Calculated properties

With HSE06 + SOC, we obtain for chalcopyrite CdSiSb2 an intrinsic Seebeck coefficient at 600 K of -338 μV K⁻¹ and an intrinsic Seebeck coefficient at 900 K of -216 μV K⁻¹.